Computed values

[HSE06] Cd1 Pb6 S1 Te6 (space group R3m, #160), -1.5% biaxial strain in the (0001) plane: calculated band gap Eg = 0.79 eV
[SCAN] LaCN2F (space group Cmcm) (remark: doubtful: it includes the strain energy of another functional's geometry): formation energy per atom = -1.97 eV/atom
[PBEsol] Ba2IrO4 (space group I4/mmm), +1.2% shear strain between [100] and [001] (remark: without LO-TO splitting): highest-frequency Γ mode without LO–TO splitting = 593 cm⁻¹
[r2SCAN] Cu1 Ga1 Hg2 Se4 (space group I4̄, #82) (remark: without LO-TO splitting): highest-frequency Γ mode without LO–TO splitting = 239 cm⁻¹
[r2SCAN] Co1 Cu1 Ti1 W1 (space group Pmmm, #47), +2% uniaxial strain along [001]: a = 3.511 angstrom, b-axis length = 3.758 angstrom, c lattice constant = 4.012 angstrom, mass density = 11.11 g/cm³, mean nearest-neighbor separation = 2.571 angstrom, minimum first-shell distance around Ti = 2.571 angstrom
[SevenNet-l3i5 (machine-learned potential)] As2 Br1 Ca4 Cl1 (space group P2/m, #10) (remark: without LO-TO splitting): highest-frequency Γ mode without LO–TO splitting = 232 cm⁻¹
[PBEsol] Cd1 Mg1 Se2 (space group I4̄2d, #122): formation energy per atom = -0.89 eV/atom
[r2SCAN] B2 Co1 Ni1 (space group Amm2, #38), at 4 GPa: a = 2.959 angstrom, b-axis length = 2.878 angstrom, c lattice constant = 7.185 angstrom, mass density = 7.556 g/cm³, mean nearest-neighbor separation = 1.922 angstrom, minimum first-shell distance around Co = 2.063 angstrom
[PBEsol] InAl3P3Sb (space group P3m1) (remark: doubtful): CBM effective mass = 0.20 m_e
[LDA] CaAgSb (space group P63mc): Voigt–Reuss–Hill shear modulus = 36.01 GPa, Young's modulus (Voigt–Reuss–Hill average) = 91.47 GPa, stiffness matrix element C11 = 126.5 GPa, stiffness matrix element C12 = 67.93 GPa, stiffness matrix element C13 = 33.44 GPa, stiffness matrix element C33 = 92.91 GPa
[HSE06] Be1 Cd3 Se1 Te3 (space group R3m, #160): calculated direct gap Eg,dir = 1.340 eV
[PET-OMAD-S (machine-learned potential)] Na1 Sb1 Sr1 (space group F4̄3m, #216): lowest zone-centre optic mode frequency (negative when imaginary) = 125.2 cm⁻¹
[PBEsol] Ga2 Ge1 Te1 (space group I4̄2d, #122), +3% biaxial strain in the (001) plane (remark: without LO-TO splitting): highest-frequency Γ mode without LO–TO splitting = 272 cm⁻¹
[PBEsol] RbCu4S3 (space group P4/mmm): mean atomic volume = 17.3 Å³ per atom
[PBEsol] Be2 S3 Se1 Zn2 (space group C2, #5): hole effective mass (harmonic mean over directions) = 0.413 m_e, Voigt–Reuss–Hill shear modulus = 45.66 GPa, Young's modulus (Voigt–Reuss–Hill average) = 115.8 GPa, Voigt-Reuss-Hill Poisson ratio ν_VRH = 0.268, isotropic aggregate VP = 6.066 km s⁻¹
[HSEsol] Ge1 Y1 (space group P2₁/m, #11): mean atomic volume = 22.0 Å³ per atom
[r2SCAN+SOC] Hf1 Sn1 W1 (space group I4/mmm, #139): mean atomic volume = 20.1 Å³ per atom
[PBEsol] Ge3 Si8 Sn1 (space group P3m1, #156): stiffness matrix element C44 = 46.39 GPa, Voigt-Reuss-Hill Poisson ratio ν_VRH = 0.245, empirical-model Hv = 7.401 GPa, isotropic aggregate VP = 6.370 km s⁻¹, isotropic aggregate VS = 3.701 km s⁻¹, θD from the mean sound velocity = 438.3 K
[PET-MAD-S 1.6 (machine-learned potential)] Mg1 Pb1 Sn2 Te4 (space group P2/m, #10), +4.5% biaxial strain in the (001) plane: E_strained − E_unstrained = 23.00 meV per atom, avg. in-plane stress (+ = tension) = 2.590 GPa
[r2SCAN+D3(BJ)] Au1 Cl6 Ti1 (space group P1̄, #2): density of states N(E) averaged over approximately EF ± 0.2 eV = 0.122 states/eV per atom, spin polarization around the Fermi energy = 15.31 %, largest local spin magnetic moment μ_spin = 0.394 μB
[PBEsol] PdS (space group P42/mmc): Voigt–Reuss–Hill shear modulus = 20.31 GPa, Young's modulus (Voigt–Reuss–Hill average) = 57.56 GPa, stiffness matrix element C11 = 156.0 GPa, stiffness matrix element C12 = 56.37 GPa, stiffness matrix element C13 = 113.2 GPa, stiffness matrix element C33 = 249.2 GPa
[OFR2] SrCa3O4 (space group Pm-3m): energy of mixing ΔE_mix (reference states: SrO and CaO, both in space group Fm3̄m) = 43.40 meV per atom
[EAM (force field)] MgZr2Al (space group P4/mmm): mean atomic volume = 21.3 Å³ per atom
[HSE06] Fr2PIBr4 (space group I4mm): mass density = 4.366 g/cm³, mean nearest-neighbor separation = 2.884 angstrom, a = 8.345 angstrom, c lattice constant = 10.09 angstrom, mean nearest-neighbour distance of Br = 2.580 angstrom, mean nearest-neighbour distance of I = 2.479 angstrom